Simulation summary

compound; symmetry; system; theory; mean electron mass [electron masses]
KNaNiF4; Fmm2, orthorhombic; at p = 5 GPa; r2SCAN; 5.10
InGa2AlO6; R3, rhombohedral; -3% [11-20] uniaxial strain, lateral dimensions fixed; PBEsol; 0.27
Ge2STe; Pm, monoclinic; +1.6% biaxial strain parallel to (100), zero out-of-plane strain; PBE; 0.27
Sn2GeSiO8; P2/m, monoclinic; biaxial ε∥ = +1.5%, (001) plane; r²SCAN+D3(BJ); 0.23